GaP [F$\bar{4}$3m, no. 216], interstitial Li at the Ga core of the perfect 60° dislocation, Burgers vector 1/2⟨110⟩, line along ⟨110⟩, glide plane (111), core structure: glide set, with a 5/7 ring and a single period, one defect per 15.4 Å of line
functional: r²SCAN
Li nearest-neighbour distance at the dislocation core (q = -1): 2.62 Å
Löwdin atomic charge of Li at the dislocation core (defect charge state -1): 0.77 e
core-centre distance of the minimum-energy site, charge -1: 0.6 Å
percentage excess in Voronoi volume, in the pristine core, at its preferred site in charge state -1: 8.0 %

ZnS [F$\bar{4}$3m, no. 216], Li on Zn's site at the perfect screw dislocation, Burgers vector 1/2⟨110⟩, line along ⟨110⟩, core structure: shuffle set, in the middle of a six-membered ring, one defect per 15.2 Å of line
functional: r²SCAN
Li nearest-neighbour distance at the dislocation core (q = -1): 2.44 Å
Löwdin atomic charge of Li at the dislocation core (defect charge state -1): 0.62 e
core-centre distance of the minimum-energy site, charge -1: 1.6 Å
percentage excess in Voronoi volume, in the pristine core, at its preferred site in charge state -1: 0.8 %

Si [Fd-3m], interstitial Li at the Frank partial of interstitial type, Burgers vector 1/3⟨111⟩, line along ⟨110⟩, fault plane (111), core structure: 5/7 ring, with every atom fourfold, one defect per 15.4 Å of line
functional: r²SCAN
Li nearest-neighbour distance at the dislocation core (q = +1): 2.54 Å
Löwdin atomic charge of Li at the dislocation core (defect charge state +1): 0.75 e
core-centre distance of the minimum-energy site, charge +1: 2.5 Å
percentage excess in Voronoi volume, in the pristine core, at its preferred site in charge state +1: 1.1 %